Within r²SCAN, Hf2Zr3O10 (Imm2) is found to have a magnetic moment per atom of 0.00 Bohr magnetons per atom.
Within r²SCAN, YbCuP (P-62m) is found to have a magnetic moment per atom of 0.00 Bohr magnetons per atom.
CrVTeBr3 (Pm) was studied in r2SCAN+U+rVV10, where its maximum local magnetic moment equals 3.38 μ_B, its saturation magnetization equals 0.46 T, its modulus of the electron spin polarization P(EF) equals 100 % and its ferromagnetic stabilization energy relative to the lowest competing magnetic order equals 13 meV per magnetic atom.
SrAs2O6 (P-31m) was studied in r²SCAN, where its ρ equals 4.93 g/cm³, its energy relative to the most stable decomposition products equals -93 meV atom⁻¹ and its cohesion energy equals 4.66 eV/atom.
Within r²SCAN, Pb(OH)2 (Pna21) is found to have a clamped-ion permittivity ε∞ computed with the r2SCAN functional of 3.95.
B4CO4 (Cc) was studied in r²SCAN, where its bulk elastic modulus equals 267 GPa.
Within r²SCAN, ScAlSi (Pnma) is found to have a ρ of 3.26 g/cm³, an energy relative to the most stable decomposition products of 32 meV atom⁻¹, a cohesion energy of 4.68 eV/atom and a density of states at the Fermi level of 0.30 per eV per atom.
LiBaNpN3 (Cmcm) was studied in r²SCAN, where its maximum local magnetic moment equals 1.21 μ_B, its saturation magnetization equals 0.00 T and its ferromagnetic stabilization energy relative to the lowest competing magnetic order equals -35 meV per magnetic atom.
Y2ZnGe (Amm2) was studied in r²SCAN, where its maximum local magnetic moment equals 0.16 μ_B, its saturation magnetization equals 0.10 T, its modulus of the electron spin polarization P(EF) equals 24 % and its ferromagnetic stabilization energy relative to the lowest competing magnetic order equals 25 meV per magnetic atom.
K3BeH5 (Pnma) was studied in r2SCAN+rVV10, where its magnetic moment per atom equals 0.00 Bohr magnetons per atom.
OsBr2Cl2 (P-31m) was studied in r²SCAN, where its V/N equals 29.1 Å³/atom.
Within r2SCAN+rVV10, CsPbBiBr6 (P312) is found to have a formation energy from the elements of -1.16 eV/atom.
Ba2Ni2GeP (Pnma) was studied in r2SCAN+rVV10, where its ρ equals 5.87 g/cm³, its energy relative to the most stable decomposition products equals 6 meV atom⁻¹, its cohesion energy equals 4.43 eV/atom and its density of states at the Fermi level equals 0.62 per eV per atom.
Within r²SCAN, ThGeO4 (I41/amd) is found to have a shear modulus of 56 GPa and a tensile modulus of 152 GPa.
Within HSE06, RaAg2SnTe4 (I222) is found to have a theoretical minimum direct band gap of 0.24 eV.
Within r²SCAN, CaZrAsN (P4/nmm) is found to have a ρ of 4.31 g/cm³, an energy relative to the most stable decomposition products of 33 meV atom⁻¹ and a cohesion energy of 5.43 eV/atom.